[r2SCAN+rVV10] C11H15N5O3S in P21: nitrogen 2p occupation number per atom = 3.5, mean energy of the filled nitrogen 2p states measured from the valence band edge = -4.57 eV, sulfur 3p occupation number per atom = 3.8, mean energy of the filled sulfur 3p states measured from the valence band edge = -2.58 eV
[r2SCAN+rVV10] TiAgTe3 in P2_1/m, No. 11: silver 4d occupation number per atom = 9.8, band center ε_4d − EF of occupied Ag states = -4.54 eV, titanium 3d occupation number per atom = 2.8, band center ε_3d − EF of occupied Ti states = -2.17 eV, tellurium 5s occupation number per atom = 1.8, band center ε_5s − EF of occupied Te states = -11.11 eV
[r2SCAN+U] USiO4 in I4_1/amd, No. 141: uranium 6d occupation number per atom = 1.4, mean energy of the filled uranium 6d states measured from the valence band edge = -5.17 eV, uranium 5f occupation number per atom = 2.6, mean energy of the filled uranium 5f states measured from the valence band edge = -1.02 eV, silicon 3p occupation number per atom = 0.8, mean energy of the filled silicon 3p states measured from the valence band edge = -5.94 eV
[r2SCAN] Ag3Pd3GaO8 in C2/m: silver 4d occupation number per atom = 9.7, band center ε_4d − EF of occupied Ag states = -3.83 eV, palladium 4d occupation number per atom = 8.1, band center ε_4d − EF of occupied Pd states = -4.04 eV, gallium 4s occupation number per atom = 0.5, band center ε_4s − EF of occupied Ga states = -6.60 eV
[r2SCAN] Ba5Mg2Zn in Pbam: barium 5p occupation number per atom = 6.0, band center ε_5p − EF of occupied Ba states = -14.47 eV, zinc 3d occupation number per atom = 10, band center ε_3d − EF of occupied Zn states = -7.19 eV
[r2SCAN] Al3Pd2Ni in P4/mmm, No. 123: nickel 3d occupation number per atom = 9.0, band center ε_3d − EF of occupied Ni states = -2.27 eV, palladium 4d occupation number per atom = 9.4, band center ε_4d − EF of occupied Pd states = -4.19 eV, aluminum 3p occupation number per atom = 2.3, band center ε_3p − EF of occupied Al states = -4.42 eV
[r2SCAN+rVV10] Tl3Sb2AsTe6 in C2/m, No. 12: thallium 6s occupation number per atom = 1.9, mean energy of the filled thallium 6s states measured from the valence band edge = -5.32 eV, thallium 6p occupation number per atom = 1.2, mean energy of the filled thallium 6p states measured from the valence band edge = -4.25 eV, antimony 5s occupation number per atom = 1.9, mean energy of the filled antimony 5s states measured from the valence band edge = -8.88 eV
[r2SCAN] In3Au2Pd3 in P6_3/mcm, No. 193: indium 5p occupation number per atom = 2.0, band center ε_5p − EF of occupied In states = -3.44 eV
[r2SCAN] IrCoY2B2N2 in P-4m2, No. 115: boron 2p occupation number per atom = 2.3, band center ε_2p − EF of occupied B states = -4.80 eV, nitrogen 2p occupation number per atom = 4.1, band center ε_2p − EF of occupied N states = -4.48 eV
[r2SCAN+U] PuRbCs2O5 in Immm, No. 71: plutonium 5f occupation number per atom = 4.8, mean energy of the filled plutonium 5f states measured from the valence band edge = -1.81 eV, oxygen 2p occupation number per atom = 4.7, mean energy of the filled oxygen 2p states measured from the valence band edge = -1.92 eV
[r2SCAN] kesterite ZnAg2SiSe4: silver 4d occupation number per atom = 9.9, mean energy of the filled silver 4d states measured from the valence band edge = -3.06 eV, zinc 3d occupation number per atom = 10, mean energy of the filled zinc 3d states measured from the valence band edge = -6.72 eV, silicon 3p occupation number per atom = 2.2, selenium 4p occupation number per atom = 4.8
[r2SCAN] Ag6MgY in C2/m, No. 12: yttrium 4d occupation number per atom = 2.3, band center ε_4d − EF of occupied Y states = -2.40 eV, silver 4d occupation number per atom = 9.8, band center ε_4d − EF of occupied Ag states = -5.05 eV
[r2SCAN+rVV10] Li2Sn(OH)6·2H2O in P21/c: hydrogen 1s occupation number per atom = 0.3, mean energy of the filled hydrogen 1s states measured from the valence band edge = -5.47 eV
[r2SCAN] Cr12BP3 in P1, No. 1: chromium 3d occupation number per atom = 5.1, band center ε_3d − EF of occupied Cr states = -2.32 eV, boron 2p occupation number per atom = 2.8, band center ε_2p − EF of occupied B states = -3.41 eV, phosphorus 3p occupation number per atom = 3.7, band center ε_3p − EF of occupied P states = -5.30 eV
[r2SCAN+rVV10] AuTeCl8 in P-1, No. 2: gold 5d occupation number per atom = 9.0, mean energy of the filled gold 5d states measured from the valence band edge = -3.84 eV, tellurium 5s occupation number per atom = 1.9, mean energy of the filled tellurium 5s states measured from the valence band edge = -10.88 eV, tellurium 5p occupation number per atom = 2.6, chlorine 3p occupation number per atom = 5.3
[r2SCAN] PdCoSc4 in C2/c, No. 15: scandium 3d occupation number per atom = 1.8, band center ε_3d − EF of occupied Sc states = -1.66 eV, cobalt 3d occupation number per atom = 7.9, band center ε_3d − EF of occupied Co states = -2.03 eV, palladium 4d occupation number per atom = 9.3, band center ε_4d − EF of occupied Pd states = -3.78 eV